Calculations on a single W adatom on two layers of pseudomorphic Nb on Mo(110) with transition-state theory on PBEsol with r²SCAN+rVV10's prefactor (remark: not checked against measurements; the added element's arrangement is assumed) yield a rate per path of hopping in the easiest direction (25 °C) of 180000 s⁻¹, a rate per path of hopping in the easiest direction (100 °C) of 4.4e+06 s⁻¹, a rate per path of hopping in the easiest direction (250 °C) of 1.7e+08 s⁻¹ and a rate per path of hopping in the easiest direction (400 °C) of 1.3e+09 s⁻¹. With transition-state theory on HSE06//r²SCAN+rVV10 with r²SCAN+rVV10's prefactor, we obtain for a single Pb adatom on monolayer 1T-ZrS2 (remark: the same calculation in r2SCAN+rVV10 missed its lab check on barriers; the program warned about an electronic state; may depend on the cell and k-mesh) a rate per path of hopping in the easiest direction (25 °C) of 200000 s⁻¹, a rate per path of hopping in the easiest direction (100 °C) of 5e+06 s⁻¹, a rate per path of hopping in the easiest direction (250 °C) of 1.9e+08 s⁻¹ and a rate per path of hopping in the easiest direction (400 °C) of 1.5e+09 s⁻¹. With transition-state theory on rev-vdW-DF2, we obtain for W₁ on 1.5% biaxially strained (tensile) graphene (remark: the same calculation in r2SCAN+rVV10 missed its lab check on barriers; relaxed in another spin state, of nearly the same energy; assumes that the spin changes freely along the path; functionals disagree on its spin; the prefactor is assumed, and may be tenfold off) a rate per path of hopping in the easiest direction (25 °C) of 1.5e+10 s⁻¹, a rate per path of hopping in the easiest direction (100 °C) of 6.5e+10 s⁻¹ and a rate per path of hopping in the easiest direction (250 °C) of 3.6e+11 s⁻¹. With transition-state theory on PBEsol, we obtain for a single adsorbed manganese atom on (111)-oriented rhodium strained 1.5% in biaxial tension (remark: not checked against measurements) a rate per path of hopping in the easiest direction (25 °C) of 6.1e+09 s⁻¹, a rate per path of hopping in the easiest direction (100 °C) of 2e+10 s⁻¹ and a rate per path of hopping in the easiest direction (250 °C) of 7.8e+10 s⁻¹. Calculations on a single Al adatom on W(110) under 1.5% of biaxial compression with transition-state theory on PBEsol with r²SCAN+rVV10's prefactor (remark: not checked against measurements) yield a rate per path of hopping in the easiest direction (25 °C) of 4200 s⁻¹, a rate per path of hopping in the easiest direction (100 °C) of 280000 s⁻¹, a rate per path of hopping in the easiest direction (250 °C) of 3.4e+07 s⁻¹ and a rate per path of hopping in the easiest direction (400 °C) of 4.8e+08 s⁻¹. Calculations on a single Zn adatom on Ag(100) with transition-state theory on r²SCAN+rVV10 (remark: this method missed its lab check on barriers) yield a rate per path of hopping in the easiest direction (25 °C) of 2.2e+06 s⁻¹, a rate per path of hopping in the easiest direction (100 °C) of 4.1e+07 s⁻¹, a rate per path of hopping in the easiest direction (250 °C) of 1.1e+09 s⁻¹ and a rate per path of hopping in the easiest direction (400 °C) of 7.2e+09 s⁻¹. With transition-state theory on RPBE with r²SCAN+rVV10's prefactor, we obtain for an isolated Ti adatom on strained Cu(110) (in-plane εxx = εyy = −1.5%) (remark: not checked against measurements) a rate per path of hopping in the easiest direction (25 °C) of 6.8e+09 s⁻¹, a rate per path of hopping in the easiest direction (100 °C) of 2.3e+10 s⁻¹ and a rate per path of hopping in the easiest direction (250 °C) of 9e+10 s⁻¹. With transition-state theory on rev-vdW-DF2 with r²SCAN+rVV10's prefactor, we obtain for an individual Zr adatom on the TiN(111) slab whose next-layer N sites are saturated with adsorbed NH (remark: the same calculation in r2SCAN+rVV10 missed its lab check on barriers; the adatom is metastable, as it's lower once it enters or rearranges the surface; it has partly or wholly broken a bond of the surface; an idealized termination) a rate per path of hopping in the easiest direction (25 °C) of 5.4e-10 s⁻¹, a rate per path of hopping in the easiest direction (100 °C) of 1.5e-05 s⁻¹, a rate per path of hopping in the easiest direction (250 °C) of 1.7 s⁻¹ and a rate per path of hopping in the easiest direction (400 °C) of 1100 s⁻¹. Calculations on a single Na adatom on the Ni(100) surface with transition-state theory on RPBE (remark: the same calculation in r2SCAN+rVV10 missed its lab check on barriers; only a scale, as the barrier is under 3 kT) yield a rate per path of hopping in the easiest direction (25 °C) of 1e+11 s⁻¹, a rate per path of hopping in the easiest direction (100 °C) of 1.8e+11 s⁻¹, a rate per path of hopping in the easiest direction (250 °C) of 3.5e+11 s⁻¹ and a rate per path of hopping in the easiest direction (400 °C) of 5e+11 s⁻¹. With transition-state theory on PBEsol, we obtain for a single F adatom on the Pd(100) surface (remark: the same calculation in r2SCAN+rVV10 missed its lab check on barriers) a rate per path of hopping in the easiest direction (25 °C) of 4.8e+10 s⁻¹ and a rate per path of hopping in the easiest direction (100 °C) of 1.2e+11 s⁻¹. With transition-state theory on rev-vdW-DF2 with r²SCAN+rVV10's prefactor, we obtain for a single H adatom on monolayer WS2 (remark: the same calculation in r2SCAN+rVV10 missed its lab check on barriers) a rate per path of hopping in the easiest direction (25 °C) of 1.6e+10 s⁻¹, a rate per path of hopping in the easiest direction (100 °C) of 6.7e+10 s⁻¹, a rate per path of hopping in the easiest direction (250 °C) of 3.7e+11 s⁻¹ and a rate per path of hopping in the easiest direction (400 °C) of 1e+12 s⁻¹. With transition-state theory on r²SCAN+rVV10, we obtain for a single H adatom on Pt(100) (remark: this method missed its lab check on barriers) a rate per path of hopping in the easiest direction (25 °C) of 7.3e+09 s⁻¹, a rate per path of hopping in the easiest direction (100 °C) of 3.8e+10 s⁻¹, a rate per path of hopping in the easiest direction (250 °C) of 2.6e+11 s⁻¹ and a rate per path of hopping in the easiest direction (400 °C) of 7.8e+11 s⁻¹. Calculations on a single Os adatom on the Ir(111) surface with transition-state theory on PBEsol with r²SCAN+rVV10's prefactor (remark: the same calculation in r2SCAN+rVV10 missed its lab check on barriers; functionals disagree on its spin) yield a rate per path of hopping in the easiest direction (25 °C) of 350 s⁻¹, a rate per path of hopping in the easiest direction (100 °C) of 33000 s⁻¹, a rate per path of hopping in the easiest direction (250 °C) of 5.8e+06 s⁻¹ and a rate per path of hopping in the easiest direction (400 °C) of 1e+08 s⁻¹. Calculations on a single Ag adatom on the Nb(100) surface with transition-state theory on PBEsol with r²SCAN+rVV10's prefactor (remark: the same calculation in r2SCAN+rVV10 missed its lab check on barriers) yield a rate per path of hopping in the easiest direction (25 °C) of 680 s⁻¹, a rate per path of hopping in the easiest direction (100 °C) of 53000 s⁻¹, a rate per path of hopping in the easiest direction (250 °C) of 7.6e+06 s⁻¹ and a rate per path of hopping in the easiest direction (400 °C) of 1.2e+08 s⁻¹. With transition-state theory on r²SCAN+rVV10, we obtain for a single Zn adatom on the Au(100) surface (remark: this method missed its lab check on barriers) a rate per path of hopping in the easiest direction (25 °C) of 24 s⁻¹, a rate per path of hopping in the easiest direction (100 °C) of 4700 s⁻¹, a rate per path of hopping in the easiest direction (250 °C) of 1.9e+06 s⁻¹ and a rate per path of hopping in the easiest direction (400 °C) of 5.2e+07 s⁻¹. With transition-state theory on PBEsol, we obtain for a single Zn adatom on the Ti(0001) surface (remark: the same calculation in r2SCAN+rVV10 missed its lab check on barriers; the program warned about an electronic state; only a scale, as the barrier is under 3 kT) a rate per path of hopping in the easiest direction (100 °C) of 1.6e+11 s⁻¹, a rate per path of hopping in the easiest direction (250 °C) of 3.5e+11 s⁻¹ and a rate per path of hopping in the easiest direction (400 °C) of 5.3e+11 s⁻¹.